Calculated properties

Q: What does r2SCAN give for SnZn2PtRh4 (P4/mmm)?
A: The real permittivity ε′ at 633 nm is -4.7 and the absorptive part ε2 of the complex permittivity for 633 nm light is 29.

Q: What does r²SCAN+rVV10 give for TaSbS4 (P2/m)?
A: The real permittivity ε′ at 633 nm is -2.0 and the absorptive part ε2 of the complex permittivity for 633 nm light is 7.0.

Task: estimate the r2SCAN result for Cu2Zr (P6/mmm).
Answer: real permittivity ε′ at 633 nm -17 and absorptive part ε2 of the complex permittivity for 633 nm light 28

Q: What does r2SCAN give for Sn4Cu3IrSr2 (P-4m2)?
A: The real permittivity ε′ at 633 nm is -8.0 and the absorptive part ε2 of the complex permittivity for 633 nm light is 10.

Q: What does r²SCAN+rVV10 give for IrPtBi4 (P2/m)?
A: The real permittivity ε′ at 633 nm is -6.1 and the absorptive part ε2 of the complex permittivity for 633 nm light is 21.

Q: What does r2SCAN give for CuTa4P (P4/mcc)?
A: The real permittivity ε′ at 633 nm is 8.4 and the absorptive part ε2 of the complex permittivity for 633 nm light is 27.

Q: What does r2SCAN give for LaCo3Zn2 (P6/mmm)?
A: The real permittivity ε′ at 633 nm is -0.10 and the absorptive part ε2 of the complex permittivity for 633 nm light is 17.

Task: estimate the r2SCAN result for LaRh6SiAs3 (P-6m2).
Answer: real permittivity ε′ at 633 nm 8.1 and absorptive part ε2 of the complex permittivity for 633 nm light 23

Q: What does r2SCAN give for In2ZnMgSr (I-4m2)?
A: The real permittivity ε′ at 633 nm is -0.86 and the absorptive part ε2 of the complex permittivity for 633 nm light is 23.

Q: What does r2SCAN give for Bi2PtMg8 (C2/m)?
A: The real permittivity ε′ at 633 nm is 1.5 and the absorptive part ε2 of the complex permittivity for 633 nm light is 19.

Task: estimate the r2SCAN result for Zn3PdLa2 (Pmm2).
Answer: real permittivity ε′ at 633 nm -9.4 and absorptive part ε2 of the complex permittivity for 633 nm light 11

Q: What does r2SCAN give for ZnAu2Hf (P63/mmc)?
A: The real permittivity ε′ at 633 nm is 8.6 and the absorptive part ε2 of the complex permittivity for 633 nm light is 13.

Task: estimate the r2SCAN result for Al3Au2PtZrHf2 (Amm2).
Answer: real permittivity ε′ at 633 nm 6.8 and absorptive part ε2 of the complex permittivity for 633 nm light 21

Task: estimate the r2SCAN result for Ir2Dy7Te2 (Imm2).
Answer: real permittivity ε′ at 633 nm 0.94 and absorptive part ε2 of the complex permittivity for 633 nm light 12

Q: What does r2SCAN give for La4IrGa3 (Pmm2)?
A: The real permittivity ε′ at 633 nm is -1.1 and the absorptive part ε2 of the complex permittivity for 633 nm light is 20.

Task: estimate the r²SCAN+rVV10 result for BiSnBa (Immm).
Answer: real permittivity ε′ at 633 nm 3.2 and absorptive part ε2 of the complex permittivity for 633 nm light 14

Task: estimate the r2SCAN result for GaPt9Sc2 (P4/mmm).
Answer: real permittivity ε′ at 633 nm 19 and absorptive part ε2 of the complex permittivity for 633 nm light 30

Q: What does r2SCAN give for Mg4Pd2Pt (R-3m)?
A: The real permittivity ε′ at 633 nm is -11 and the absorptive part ε2 of the complex permittivity for 633 nm light is 11.

Q: What does r2SCAN give for TbMg (Pm-3m)?
A: The real permittivity ε′ at 633 nm is -1.7 and the absorptive part ε2 of the complex permittivity for 633 nm light is 20.

Q: What does r2SCAN give for Ga3Pt5La2 (Ibam)?
A: The real permittivity ε′ at 633 nm is -4.3 and the absorptive part ε2 of the complex permittivity for 633 nm light is 14.

Task: estimate the r2SCAN result for GaMg2La (Cmcm).
Answer: real permittivity ε′ at 633 nm -8.6 and absorptive part ε2 of the complex permittivity for 633 nm light 26

Q: What does r2SCAN give for InPd6Sb2 (P-62m)?
A: The real permittivity ε′ at 633 nm is -7.8 and the absorptive part ε2 of the complex permittivity for 633 nm light is 18.

Task: estimate the r2SCAN result for AlGa5Sc (P4/mmm).
Answer: real permittivity ε′ at 633 nm -20 and absorptive part ε2 of the complex permittivity for 633 nm light 23

Q: What does r2SCAN give for AlPt3Mg2 (Cmmm)?
A: The real permittivity ε′ at 633 nm is -6.3 and the absorptive part ε2 of the complex permittivity for 633 nm light is 15.